DFT results

MoAgAsS [R3m]; DFT-HSE06; calculated direct band gap 1.58 eV
BaPdO2 [R-3]; DFT-HSE06; calculated direct band gap 3.15 eV